Formula, Symmetry, Case, Theory, Remark, Result
GaAs, -, "hydrogen-boron pair (H_i–B_Ga), energetically preferred configuration in each charge state", r2SCAN meta-GGA, -, "relaxation volume (charge state -1, electron reservoir at the VBM) -12.2 Å^3; relaxation volume at charge -1, Fermi level at the bottom of the conduction band -30.0 Å^3; ∂E^f/∂ε_biax, (001) plane, tensile ε > 0, q = -1, EF = VBM 63 meV/%; rate of change of the formation energy with uniaxial-stress tensile strain along [110], q = -1, Fermi energy at the valence band edge, lowest value over orientations -1 meV/%; max ∂E_form/∂ε for [110] uniaxial stress, tension positive, maximum taken over orientations, charge state q = -1, εF = VBM 64 meV/%"
gaseous MgMeCl⁺, -, "doublet, cation of: chloro(methyl)magnesium", ωB97X-D3(BJ), -, Mg–C interatomic distance 2.343 Å; Mg–Cl interatomic distance 2.117 Å; angle between the Mg–C and Mg–Cl bonds 179 °
RuAl, Pm-3m, "step along [011] on the Al-terminated (100) surface, unreconstructed, one layer high, from the vicinal (2 -1 1) surface with terraces 4.2 Å wide, second lowest-energy edge termination in PBEsol at midway chemical potentials, whose least coordinated atom is Al with 4 neighbours, with 1 more Al atom per period than the crystal and its terraces would have", r²SCAN+rVV10 on rescaled PBEsol geometries, such dipoles came out smaller than the few measured ones, dipole moment per step-edge period μ_step (positive for a work function decrease) -0.554 D
amorphous oxide of In and Zn in the atomic ratio 2:1, -, "O atom (bonded to 4 Zn at 1.90 to 2.11 Å), pristine structure from quench run 1", LAK on r²SCAN geometries, such values missed their lab check; a learned potential made the glass, ¹⁷O quadrupole coupling C_Q (eQV_zz/h) 2.80 MHz
reaction Hacac* → acac* + H* on Si-terminated CoSi2(111), -, "Hacac: acetylacetone (enol), acac: acetylacetonate", RPBE//rev-vdW-DF2, -, energy of the activated complex relative to the reactant in the gas phase 0.75 eV
elementary step *H2O + *O → 2 *OH over Rh(211), -, -, rev-vdW-DF2, "the barrier may be too low, as DFT didn't follow the whole path", "dTS(O-H), breaking bond 1.30 Å; d(H–O) at the transition state for the incipient bond 1.16 Å; modulus of the imaginary harmonic frequency of the transition structure on a rigid slab 647 cm-1; net Bader charge of the adsorbate at the transition state -0.83 e; ZPE correction to the forward barrier -0.10 eV"
sinoite (Si2N2O), -, "vacancy-carbon pair (V_O–C_N), charge -1, atom: C with 3 Si at 1.75 to 1.76 Å, part of the defect", r2SCAN meta-GGA, -, ground-state Bader charge of C -2.73 e
"Ru(0001)-p(2×2)-O (θ = 1/4, hcp sites)", -, "O atom (bonded to C and Si; one of 2 alike) of intact adsorbed Si(OEt)4, surface coverage 0.99 nm⁻²", r²SCAN on r²SCAN+rVV10 geometries, -, ground-state Bader charge of O -1.40 e
β-Si3N4(0001) with 6.0 NH2 and 6.0 NH per nm², -, "band of the symmetric N-H stretch of NH2 bonded to Si (2 modes per cell) at the reacting site after the step N-H* + Hf(NMe2)4 → N-Hf(NMe2)3* + HNMe2, 1.5 nm² cell", DFT (PBEsol), "not checked against measurements; the product may have lower forms; rough, from few k-points", IR band intensity per simulation cell (sum over both field directions parallel to the surface) 210 km/mol
CsCl-type RhZn, -, r2SCAN lattice parameters and atomic positions, HSE06 + Boltzmann transport with a constant mean free path, not checked against measurements, "transverse orbital magnetoresistance Δρ/ρ at Bλ = 100 T nm (averaged over three axes) 0.30 %; transverse orbital magnetoresistance Δρ/ρ at Bλ = 1000 T nm (averaged over three axes) 12 %; orbital magnetoresistance with field parallel to current (average of three axes, B times mean free path = 100 T nm) 0.091 %; orbital magnetoresistance with field parallel to current (average of three axes, B times mean free path = 1000 T nm) 2.2 %"
(10-10) LaCl3 surface, -, "reaction La* + 3 Cl* + CH3COOH(g) → La vacancy + LaCl2(CH3COO)(g) + HCl(g) at a top La atom (originally bonded to 8 Cl), 1.96 nm^2 surface supercell", ωB97M-V//r²SCAN+rVV10, r2SCAN+rVV10 missed its lab check on which materials etch, energy change of the overall reaction per etched atom 5.09 eV
Hf, P63/mmc, hafnium vacancy at the (0001) I2 stacking fault, r2SCAN meta-GGA, -, V_rel (far from the fault) -8.2 Å^3
amorphous InGaZnO4 with 6.9 OH per nm², -, "reaction Ru(EtCp)2 → Ru(EtCp)* + EtCp* (Ru(EtCp)2 = bis(ethylcyclopentadienyl)ruthenium), 1.16 nm² cell, gas at 10 Pa", transition-state theory on optB88-vdW//r²SCAN+rVV10, r2SCAN+rVV10 missed its lab check on sticking probabilities; crowded by its periodic images; one patch of a glass that a learned potential made; the saddle covers only part of the step; the slab has a lower form; with estimated vibrations, decadic logarithm of the rate coefficient in s⁻¹ for reaction out of the adsorbed state at 250 °C -8.5
"iridium (100) surface, bare before adsorption, with 20.4 × 10¹⁴ H atoms/cm² adsorbed", -, 1.18 nm^2 surface supercell, r²SCAN+rVV10, from a provisional projection, "ICOHP(H-Ir), mean for added H bonded to 2 Ir -2.20 eV; mean H-Ir bond order (ICOBI) for added H bonded to 2 Ir 0.31"
CHF3–graphene adsorption complex (freestanding sheet), -, "coverage 0.77 × 10¹⁴ cm⁻², molecular state", r²SCAN+rVV10, -, "Q_Bader(adsorbate), net -0.02 e; adsorbate-induced work function change 0.25 eV"
SiH on Mo(110) with 6.2 preadsorbed Br atoms per nm², -, cell cross-section 1.12 nm^2, optB88-vdW//rev-vdW-DF2, the same calculation in rev-vdW-DF2 missed its lab check on clean surfaces, ΔEf [SiH4(g)/H2(g) reference] -0.93 eV; change in E_ads with respect to the pristine surface (positive = less strongly bound) 0.46 eV
substitutional Ag at the Si site 4.4 Å below the Co/Si-terminated CoSi(100) surface, -, -, BEEF-vdW on rescaled rev-vdW-DF2 geometries, the same calculation in rev-vdW-DF2 missed its lab check on pure metals; the clean slab may be magnetic, formation energy of substitutional Ag on the Si site (referenced to the elemental solids) 3.26 eV
"amorphous mixed oxide of indium, gallium and zinc in the atomic proportions 1:1:4", -, "Zn atom (neighbours O at 1.95, 1.96 and 1.99 Å; H at 1.67 Å; nearest metal Zn at 2.79 Å; 1.67 Å from the defect) at interstitial H (charge -1; as H on metal; nearest metals Zn at 1.7 Å, Zn at 1.8 Å, Zn at 2.2 Å, Zn at 2.7 Å and Zn at 2.9 Å)", HSE06 on r²SCAN geometries, such values missed their lab check; a learned potential made the glass; usually not the lowest form at this charge, ⁶⁷Zn quadrupolar coupling constant C_Q 16.7 MHz; quadrupolar asymmetry 0.54
the gas-phase dissociative electron attachment e⁻ + TaCl4(O2CH) → TaCl4⁻ + O2CH, -, -, r²SCAN-D4//ωB97X-D3(BJ), not checked against measurements; a ground state's spin is unsure, thermochemical reaction threshold ΔE(0 K) 2.38 eV
tetragonal (P42/nmc) ZrO2 with Y on 6.25% of the cation sites and compensating vacancies on 1.56% of the O sites, -, "clamped to the polar phase's (111) plane at -3% biaxial strain, in its own lowest orientation, one quasi-random Zr30Y2O63 cell", DFT (PBEsol), "the same calculation in r2SCAN+rVV10 missed its lab check; the tetragonal cell is distorted, and is tetragonal only on average", ΔE vs. polar Pca21 film -45.4 meV per formula unit
NbSn2, Fddd, "r2SCAN structure, axes a < b < c", LAK, -, G/A (ballistic) across (111) 0.370 ×10¹⁵ S/m²
"w-GaN:Sc with Sc at 16.7% of cation sites, filling adjacent (0001) cation layers successively", -, "σ = 0, Ga40Sc8N48 supercell, monodomain", r2SCAN meta-GGA, not checked against measurements, "e33 0.79 C/m²; e31 -0.36 C/m²; e15 -0.32 C/m²; clamped-film piezoelectric coefficient e31,f -0.61 C/m²"
ion-pair process e⁻ + Ir(CO)3 → [Ir(CO)2]⁻ + [CO]⁺ + e⁻ (gas phase), -, -, CCSD(T)//ωB97X-D3(BJ), not checked against measurements, thermochemical reaction threshold ΔE(0 K) 13.17 eV
"pyridine adsorbed on Si0.5Ge0.5(100), with OH on each dimer's Si and H on its Ge, on alternate sides of the row", -, "coverage 0.82 × 10¹⁴ cm⁻², molecular state", r²SCAN+rVV10, not checked against measurements; one random arrangement of the alloy, "energy of adsorption, negative when adsorption is favorable -0.79 eV"
amorphous SiO2 with 4.1 OH groups per square nanometer, -, "reaction O-H* + O-BCl2* → (O)2BCl* + HCl (later ligand exchange; following O-H* + BCl3 → O-BCl2* + HCl; the grafted B is bonded to one O and one OH of the surface), periodic surface cell, 1.45 nm²", ωB97M-V//r²SCAN+rVV10, r2SCAN+rVV10 missed its lab check on barriers; one patch of a glass that a learned potential made, energy barrier 0.64 eV; reverse barrier height with respect to the products in their adsorbed state 0.94 eV
"amorphous mixed oxide of indium, gallium and zinc in the atomic proportions 5:1:3", -, "O atom (neighbours Ga at 1.90 Å (which has 5 O), Zn at 2.00 Å (4 O), In at 2.22 Å (5 O), In at 2.30 Å (5 O)), pristine structure from quench run 3, 1 eV line broadening, absolute energy scale set by the measured peak of ZnO", r²SCAN with half a core hole, not checked against measurements; a learned potential made the glass, O K-edge absorption intensity at the top of peak 1 of 2 (as a cross section) 1.21 Mb; maximum cross-section σ_max of O K-edge absorption peak 2 of 2 1.06 Mb
the gas-phase protolysis Ga(CH3)3 + HI → Ga(CH3)2I + CH4, -, -, PBE0-D3(BJ)//ωB97X-D3(BJ), -, heat of reaction ΔH at 298 K -162.7 kJ/mol
ZrN, Fm-3m, tungsten interstitial, PBEsol on r²SCAN geometries, not checked against measurements, solution energy of W relative to bulk W 10.77 eV
amorphous Ga-Zn oxide (Ga:Zn = 1:5), -, "O atom (bonded to 4 Zn; 2.79 Å from the defect) at an O vacancy holding two H (charge 0; as two H on metals; the missing O was bonded to 4 Zn; nearest metals Zn at 1.7 Å, Zn at 1.8 Å, Zn at 2.8 Å, Zn at 2.9 Å and Zn at 3.7 Å)", HSE06 on r²SCAN geometries, such values missed their lab check; a learned potential made the glass, ¹⁷O quadrupole coupling C_Q (eQV_zz/h) 2.33 MHz
clean W(110) surface, -, "reaction EtSH → C2H5S* + H* (by C-H scission; EtSH = ethanethiol), at a gas pressure of 10 Pa, in a 1.13 nm² simulation cell", transition-state theory on rev-vdW-DF2//r²SCAN+rVV10, this method missed its lab check on sticking probabilities; assumes that the H is carried off; with estimated vibrations, "log10 of the net turnover frequency in s⁻¹ at 150 °C, neglecting competing reactions 4.5; log10 of the net turnover frequency in s⁻¹ at 250 °C, neglecting competing reactions 4.5; log10 of the net turnover frequency in s⁻¹ at 350 °C, neglecting competing reactions 4.4; log10 of the net turnover frequency in s⁻¹ at 450 °C, neglecting competing reactions 4.4"
an O vacancy near the interface of amorphous Al2O3 on amorphous InGaZn4O7, -, 1.9 Å into the amorphous Al2O3 from interface 1, HISS, one site in one model; one charge is only metastable; a lower structure may be missing; the same calculation in HSE06 missed its lab check, (+2/0) charge transition level above the VBM of amorphous InGaZn4O7 4.76 eV
gas-phase dissociative ionization e⁻ + AlBr3(SMe2) → AlBr3 + Me2S⁺ + 2 e⁻, -, -, r²SCAN-D4//ωB97X-D3(BJ), not checked against measurements, thermochemical reaction threshold ΔE(0 K) 9.66 eV